Calculated properties

Within r²SCAN+rVV10 on rescaled r²SCAN geometries, N diffusing interstitially in hexagonal titanium diboride (#191) (remark: not checked against measurements; one hop wasn't confirmed by a DFT saddle, so a barrier may be higher; reaching this path from the most stable site may cost more) is found to have a classical energy barrier to three-dimensional migration (no ZPE) of 0.42 eV and an E$_m$ for 3D diffusion (incl. r2SCAN ZPE) of 0.39 eV. Ar diffusing interstitially in cubic tungsten mononitride (#221) (in its equilibrium configuration Ar kicks out a host N atom and occupies its site) was studied in PBEsol on rescaled r²SCAN geometries (remark: not checked against measurements; the lowest interstitial has a host atom off its site, which may take a high barrier to reach; in the undisturbed crystal it would dissolve less, bind to vacancies much more strongly and perhaps move faster; the small cell strains the interstitial, raising its energy; a lower path may have been missed; reaching this path from the most stable site may cost more), where its classical energy barrier to three-dimensional migration (no ZPE) equals 3.34 eV and its E$_m$ for 3D diffusion (incl. r2SCAN ZPE) equals 3.34 eV. P diffusing interstitially in cubic tantalum monocarbide (#225) (in its equilibrium configuration P kicks out a host C atom and occupies its site) was studied in r2SCAN (remark: not checked against measurements; the small cell strains the interstitial, raising its energy; the small cell strains the saddle, raising its energy; reaching this path from the most stable site may cost more), where its classical energy barrier to three-dimensional migration (no ZPE) equals 2.77 eV and its E$_m$ (3D diffusion, with ZPE) equals 2.76 eV. Within RPBE on rescaled r²SCAN geometries, S migration by the interstitial mechanism in Ti2N (P42/mnm) (at rest S takes a site of N and pushes that atom out) (remark: not checked against measurements; the lowest interstitial has a host atom off its site, which may take a high barrier to reach; in the undisturbed crystal it would dissolve less, bind to vacancies more strongly and perhaps move faster; reaching this path from the most stable site may cost more) is found to have a classical energy barrier to three-dimensional migration (no ZPE) of 2.59 eV and an E$_m$ for 3D diffusion (incl. r2SCAN ZPE) of 2.57 eV. Within RPBE on rescaled r²SCAN geometries, He diffusing interstitially in cubic cobalt monosilicide (#198) (remark: not checked against measurements) is found to have a classical energy barrier to three-dimensional migration (no ZPE) of 0.24 eV and an E$_m$ for 3D diffusion (incl. r2SCAN ZPE) of 0.21 eV. Within r²SCAN+rVV10 on rescaled r²SCAN geometries, Br diffusing interstitially in hexagonal tantalum mononitride (#189) (in its equilibrium configuration Br kicks out a host N atom and occupies its site) (remark: not checked against measurements; the small cell strains the interstitial, raising its energy; the small cell strains the saddle, raising its energy; a lower path may have been missed) is found to have a classical energy barrier to three-dimensional migration (no ZPE) of 4.93 eV and an E$_m$ for 3D diffusion (incl. r2SCAN ZPE) of 4.92 eV. B diffusing interstitially in hexagonal pentatitanium trisilicide (#193) was studied in r2SCAN (remark: not checked against measurements), where its classical energy barrier to three-dimensional migration (no ZPE) equals 3.30 eV and its E$_m$ (3D diffusion, with ZPE) equals 3.26 eV.